Formula; Case; Method; Remark; Shift of the vacuum level from the unmodified surface (against the potential deep in the slab) [eV]
initially bare rutile GeO2(110), after adsorbing 5.6 HF per nm²; 1.07 nm² cell; rev-vdW-DF2//r2SCAN+rVV10; sensitive to the slab's thickness; -0.19
diamond(111), with one H on each top C atom, after adsorbing 1.1 HF per nm²; 0.88 nm² supercell; HSE06//r2SCAN+rVV10; "a rebuilt layer, which a real surface needn't reach; r2SCAN+rVV10 missed its lab check on level shifts; this coverage is unstable against its neighbours, or a lower structure was missed"; 0.42
initially bare GaAs(110), after adsorbing 8.9 Cl per nm²; 1.35 nm² cell; rev-vdW-DF2//r2SCAN+rVV10; "a rebuilt layer, which a real surface needn't reach; r2SCAN+rVV10 missed its lab check on level shifts"; 1.30
H-passivated Ge(110) slab, one H per top Ge atom, with 4.4 H per square nanometre adsorbed on it; 1.36 nm² supercell; HSE06//r2SCAN+rVV10; "a rebuilt layer, which a real surface needn't reach; r2SCAN+rVV10 missed its lab check on level shifts"; 0.03
Cu2O(111) (initially clean) + 2.4 HBr(ads) per nm²; 1.24 nm² supercell; rev-vdW-DF2//r2SCAN+rVV10; a rebuilt layer, which a real surface needn't reach; 0.32
initially bare α-quartz SiO2(0001), closed by siloxane bridges, after replacing 3.5 O per nm² by 2 Cl each; 1.44 nm² cell; HSE06//r2SCAN+rVV10; a rebuilt layer, which a real surface needn't reach; -0.04
Cl/In0.5Ga0.5As(110) with 1.4 Cl atoms nm⁻² adsorbed on the originally clean surface; 1.46 nm² supercell; HSE06//r2SCAN+rVV10; "a rebuilt layer, which a real surface needn't reach; r2SCAN+rVV10 missed its lab check on level shifts; the alloy is an ordered stand-in"; 0.31
fluorinated m-ZrO2(001) [7.5 bridging F nm⁻², 5.6 O nm⁻² → 2 F each]; 1.07 nm² supercell; HSE06//r2SCAN+rVV10; -; 1.29